Simulation summary

Formula, Space group, Functional, Result
Mg₃₀MnCrO₃₂, #123, r2SCAN+U, principal component of the electric field gradient at the manganese site 0.48 ×10²¹ V/m²; asymmetry parameter η of the Mn EFG tensor 0.00; abs(C_Q) for Mn 3.85 MHz; Mn NQR frequency ν_NQR (highest line) 1.16 MHz; principal component of the electric field gradient at the chromium site -10.0 ×10²¹ V/m²; asymmetry parameter η of the Cr EFG tensor 0.00
CaZn₃V₄O₁₂, #2, r2SCAN+U, principal component of the electric field gradient at the calcium site -0.47 ×10²¹ V/m²; asymmetry parameter η of the Ca EFG tensor 0.30; abs(C_Q) for Ca 0.465 MHz; Ca NQR frequency ν_NQR (highest line) 0.099 MHz
NiGeTeO₆, #163, r2SCAN+U, principal component of the electric field gradient at the nickel site -0.45 ×10²¹ V/m²; asymmetry parameter η of the Ni EFG tensor 0.00; abs(C_Q) for Ni 1.76 MHz; Ni NQR frequency ν_NQR (highest line) 0.881 MHz; principal component of the electric field gradient at the germanium site 2.39 ×10²¹ V/m²; asymmetry parameter η of the Ge EFG tensor 0.00
NaAlP₂O₇, #14, r2SCAN meta-GGA, principal component of the electric field gradient at the sodium site -1.18 ×10²¹ V/m²; asymmetry parameter η of the Na EFG tensor 0.20; abs(C_Q) for Na 2.96 MHz; Na NQR frequency ν_NQR (highest line) 1.49 MHz; principal component of the electric field gradient at the aluminum site -0.40 ×10²¹ V/m²; asymmetry parameter η of the Al EFG tensor 0.72
NaCeSe4, P4/nbm, r2SCAN+rVV10, principal component of the electric field gradient at the sodium site 0.086 ×10²¹ V/m²; asymmetry parameter η of the Na EFG tensor 0.00; abs(C_Q) for Na 0.217 MHz; Na NQR frequency ν_NQR (highest line) 0.109 MHz; principal component of the electric field gradient at the selenium site 53.4 ×10²¹ V/m²; asymmetry parameter η of the Se EFG tensor 0.10
La₂SiTe, #194, r2SCAN+rVV10, principal component of the electric field gradient at the lanthanum site -1.16 ×10²¹ V/m²; asymmetry parameter η of the La EFG tensor 0.00; abs(C_Q) for La 5.78 MHz; La NQR frequency ν_NQR (highest line) 1.24 MHz; principal component of the electric field gradient at the silicon site 0.32 ×10²¹ V/m²; asymmetry parameter η of the Si EFG tensor 0.00
Mg2Pd5Au, Pbam, r2SCAN meta-GGA, principal component of the electric field gradient at the magnesium site -0.13 ×10²¹ V/m²; asymmetry parameter η of the Mg EFG tensor 0.29; abs(C_Q) for Mg 0.647 MHz; Mg NQR frequency ν_NQR (highest line) 0.191 MHz
Ag₂Co₂US₆, #12, r2SCAN meta-GGA, principal component of the electric field gradient at the silver site -3.27 ×10²¹ V/m²; asymmetry parameter η of the Ag EFG tensor 0.69; principal component of the electric field gradient at the cobalt site -1.09 ×10²¹ V/m²; asymmetry parameter η of the Co EFG tensor 0.85; abs(C_Q) for Co 11.1 MHz; Co NQR frequency ν_NQR (highest line) 2.19 MHz